Y3SiC (Pm-3m, no. 221) by DFT-HSE06 -> volume 21.9 Å³/atom
Al3GaAs4 (P-43m, no. 215), -1.5% biaxial strain in the (001) plane by DFT-r2SCAN -> volume 22.5 Å³/atom
ScGaN2 (R-3m), -1% uniaxial strain along [0001] by r2SCAN+rVV10 -> volume 10.3 Å³/atom
K3TeF (Pm-3m, no. 221) by PET-OMAD-S+D3(BJ) (machine-learned potential) -> volume 26.6 Å³/atom